Simulation summary

When the gas-phase reaction SnH2I2 → SnHI2 + H is calculated with a collision-limit estimate on r2SCAN-D4//PBE0-D3(BJ) (remark: not checked against measurements), the upper bound on log10(k∞/s⁻¹) at 200 °C is -12.8, the upper bound on log10(k∞/s⁻¹) at 300 °C is -7.6 and the upper bound on log10(k∞/s⁻¹) at 400 °C is -3.9. We ran r2SCAN+rVV10 on the reaction RuCpEt(CO)2 → Ru(C5H5)Et(CO)* + CO* (RuCpEt(CO)2 = dicarbonyl(cyclopentadienyl)(ethyl)ruthenium) at a full inhibitor layer of butanethiol (bound by BuSH → C4H9S* + ½ H2; 5.7 per nm²) on bare Ru(0001) slab (1.57 nm² supercell) (remark: not checked against measurements; a structure isn't fully relaxed; a surface atom is drawn up, over an unknown barrier; from a constrained structure, not a true saddle; the inhibitors move aside, over an unknown barrier) and found that its transition-state energy referenced to the reactants at infinite separation is 5.02 eV, its activation barrier relative to the adsorbed state is 5.43 eV and its E_TS(inhibited) − E_TS(uninhibited), each at its best site is 8.19 eV. We ran r2SCAN on a W-for-Ga substitution in indium gallium zinc oxide (InGaZnO4) (P2/m) (ordered-cation model, ground-state structure for each q) (remark: the supercell may bias an open shell's anisotropy; not checked against measurements) and found that its lowest of the three principal elastic dipole components, charge +2, Fermi level pinned to the VBM (positive = lattice dilation) is 7.5 eV, its middle eigenvalue of the elastic dipole tensor, charge state +2, E_F at the valence band maximum (positive for lattice expansion) is 8.6 eV and its P_1 in the +2 charge state for E_F = E_v (elastic dipole principal values ordered P_1 ≥ P_2 ≥ P_3, positive for dilatation of the crystal) is 18.4 eV. When an O vacancy near the interface of SiO2 on Si3N4 (5.2 Å into the amorphous SiO2 from interface 2, at a site bonded to 2 Si) is calculated with HSE06 (remark: one site in one model), the net magnetic moment (spin only) in charge state 0 is 0.00 μ_B and the closest Si–Si distance across the vacancy at charge 0 is 2.43 Å. When CCCC/C54-TiSi2(111) (Si-terminated) is calculated with r2SCAN+rVV10//rev-vdW-DF2 (remark: the same calculation in rev-vdW-DF2 missed its lab check; the surface itself rearranges), the E_form using CH4 gas and H2 gas as references is 7.96 eV. We ran r2SCAN+rVV10//rev-vdW-DF2 on Al(CH3)F* dissociation into AlF* and CH3* on Rh(111) (remark: the same calculation in rev-vdW-DF2 missed its lab check; the slab's lower magnetic state isn't used) and found that its intrinsic activation energy of the surface step, from the adsorbed reactant is 0.02 eV. When a vacancy on the N sublattice neighboring a Cd-for-Ga substitution in alpha-gallium mononitride (M_tot = 1 μ_B at q = +1, M_tot = 0 μ_B at q = 0) is calculated with HISS (remark: one charge is never the lowest (negative U); such barriers missed their lab check, and real ones can be far lower), the classical activation energy for electron capture at charge +1, from the CC diagram is 1.12 eV, the Marcus electron-capture barrier, q = +1 is 1.26 eV and the Marcus activation energy for hole capture by the defect in charge state 0 is 0.00 eV. When the gas-phase dissociation MnCp(NH2)⁺ → Mn(NH2)⁺ + Cp is calculated with ωB97M-V//ωB97X-D3(BJ) (remark: not checked against measurements), the dissociation energy at 0 K is 3.14 eV. When the 10-cation-layer free-standing (11-20) slab of hexagonal wurtzite ZnO (P63mc) (1 HF adsorbed on each surface per 29 Å² cell) is calculated with r2SCAN+rVV10 (remark: not checked against measurements), the surface energy (mean of both faces, relative to the crystal and free HF at 0 K) is 0.55 J/m², the formation energy from bulk wurtzite (P63mc) and free HF molecules at 0 K is 99.1 meV per cation and the average adsorption energy E_ads per HF molecule, referenced to the clean slab (negative if favourable) is -1.460 eV. When wurtzite-type AlN with B substituting 16.7% of the cations in c-axis-oriented columns (relaxed lattice, Al40B8N48 simulation cell) is calculated with r2SCAN (remark: the same calculation in r2SCAN+rVV10 missed its lab check), the optical dielectric constant normal to the c-axis is 4.31 and the high-frequency dielectric constant parallel to the c axis is 4.48. When BaRh2P2 (I4/mmm) (after r2SCAN structural relaxation) is calculated with r2SCAN, the ρ₀λ product along a (constant mean free path approximation) is 12.1 ×10⁻¹⁶ Ω m², the ρλ along the c axis at constant λ is 18.4 ×10⁻¹⁶ Ω m² and the product of bulk resistivity and electron mean free path ρ_0λ (constant λ, conductivity averaged over directions) is 13.6 ×10⁻¹⁶ Ω m². When the reaction Hf(CH3)* + 3 F* → Hf vacancy + HfF3(CH3)(g) at a top Hf atom (originally bonded to 5 F and 1 O) on amorphous HfO2 with 6.7 F per nm² (1.19 nm² cell) is calculated with rev-vdW-DF2//r2SCAN+rVV10 (remark: not checked against measurements; one patch of a glass that a learned potential made; the surface is metastable, as it has a lower form), the energy change on desorption of the etch product is 3.34 eV. When one impact of a neutral 8 eV He atom on bare W(100) (incident along the normal, on a line that passes 1.65 Å from W at the top and 1.80 Å from W at the top, slab at 0 K) is calculated with r2SCAN molecular dynamics (remark: one trajectory, not a mean), the d_max(He) below the top atom of the target (negative above it) is 0.18 Å, the projectile–W distance of closest approach is 1.40 Å and the maximum recoil energy E_r,max of W slab atoms is 0.37 eV. We ran CCSD(T)//PBE0-D3(BJ) on the gas-phase reaction ZnF → Zn + F and found that its ΔH_diss(298 K) of the bond is 282.9 kJ mol⁻¹. We ran RPBE//rev-vdW-DF2 on Al(CH3CH(CH2)CH3)2F* on Al-terminated Al3Ti(110) (remark: the same calculation in rev-vdW-DF2 missed its lab check; some starts fell apart, so it may be short-lived) and found that its adsorption energy, with more negative values meaning stronger binding is -0.20 eV and its E_f (vs. Al(s), CH4(g), HF(g), H2(g)) is 4.84 eV. We ran HSE06 on r2SCAN geometries on 90° Shockley partial dislocation with an Ta interstitial in elemental silicon (Si) (Fd-3m) (Burgers vector 1/6⟨112⟩, line along ⟨110⟩, glide plane (111), core structure: glide set, with the double-period reconstruction, one defect per 15.4 Å of line) (remark: not checked against measurements) and found that its charge transition level ε(0/-1) in the bulk, relative to the VBM is 0.98 eV. When an O atom (bonded to 2 Ga and 1 Zn at 1.87 to 2.08 Å) (the lower in coupling of 2 such) in gallium zinc oxide (amorphous, 2 Ga per 1 Zn) (quenched sample no. 1, free of defects) is calculated with r2SCAN (remark: such values missed their lab check; a learned potential made the glass), the ¹⁷O quadrupolar coupling constant C_Q is 3.70 MHz and the EFG asymmetry parameter η is 0.86. We ran r2SCAN on an H atom (neighbours Ga at 1.54 Å (which has 3 O); nearest O at 2.49 and 2.53 Å) at an O vacancy holding one H (charge +1; as H on metal; the missing O was bonded to 1 In and 2 Ga; nearest metals Ga at 2.1 Å, Ga at 2.4 Å, In at 2.7 Å, Zn at 3.2 Å and Zn at 3.2 Å) in amorphous InGaZnO_x (In/Ga/Zn molar ratio 2/1/2) (remark: such values missed their lab check, which had only other elements; a learned potential made the glass) and found that its electric quadrupole coupling constant C_Q of the ²H nucleus is 0.088 MHz and its EFG asymmetry parameter η is 0.08. When a Ga atom (neighbours O at 1.87, 1.89, 1.92, 1.94 and 2.06 Å; nearest metal Ga at 2.89 Å; 4.52 Å from the defect) at an O vacancy (charge +1; the missing O was bonded to 2 Ga; nearest metals Ga at 1.9 Å, Ga at 2.9 Å, Ga at 3.1 Å, Ga at 3.4 Å and Ga at 3.5 Å) in amorphous Ga2O3 is calculated with r2SCAN (remark: a learned potential made the glass; this form is never the stable one in HSE06), the s-channel spin population in the atom's projector augmented-wave sphere is 0.002 electrons, the p-projected spin density integrated over the atomic PAW sphere is 0.000 electrons and the d spin density integrated over the atom's PAW sphere is 0.001 electrons. We ran r2SCAN with HSE06 band edges on Sn on C's site in 3C-SiC (F-43m) and found that its highest stable charge state is 3 e and its lowest value of q among the stable charge states is 0.00 e. We ran r2SCAN on wurtzite Al0.67Sc0.33N with substitutional Hf (2.08% of cations) and substitutional C (2.08% of anions) (zero external stress, random alloy modelled by one Al31Sc16HfCN47 SQS, no domain walls) (remark: the same calculation in r2SCAN+rVV10 missed its lab check) and found that its piezoelectric strain coefficient d33 is 24.2 pm/V, its piezoelectric strain coefficient d31 is -8.5 pm/V, its piezoelectric strain coefficient d15 is -1.9 pm/V and its d33,f of a substrate-clamped film along the c axis is 13.11 pm/V. When the reaction [C7H5O2]* + Ru(EtCp)2 → EtCp* + [C7H5O2]Ru(EtCp) (Ru(EtCp)2 = bis(ethylcyclopentadienyl)ruthenium) at a full inhibitor layer of benzoic acid (bound by PhCOOH + OH* → C7H5O2* + H2O; 0.7 per nm²) on SiOCH, modeled as methylated amorphous SiO2 with 2.8 Si-CH3 and 1.4 OH per nm² (1.45 nm² supercell, gas pressure 10 Pa) is calculated with transition-state theory on r2SCAN+rVV10 (remark: not checked against measurements; a higher saddle may lie on the way; from a constrained structure, not a true saddle; one patch of a glass that a learned potential made; the slab may have a lower form; with estimated vibrations), the log10 of the net rate per site in s⁻¹ at 150 °C, ignoring competing reactions is -40.0, the log10 of the net rate per site in s⁻¹ at 250 °C, ignoring competing reactions is -32.6 and the log10 of the net rate per site in s⁻¹ at 350 °C, ignoring competing reactions is -27.5. We ran B2GP-PLYP-D3(BJ)//ωB97X-D3(BJ) on the reaction RhCl(CO)3(g) → Rh(CO)3(g) + Cl(g) (remark: not checked against measurements) and found that its bond dissociation energy at 0 K is 3.59 eV. We ran r2SCAN + spin-orbit coupling on ScAgGe (P-62m) (after r2SCAN structural relaxation) and found that its ρ₀λ product along a (constant mean free path approximation) is 161 ×10⁻¹⁶ Ω m², its ρλ along the c axis at constant λ is 49.0 ×10⁻¹⁶ Ω m² and its product of bulk resistivity and electron mean free path ρ_0λ (constant λ, conductivity averaged over directions) is 91.5 ×10⁻¹⁶ Ω m².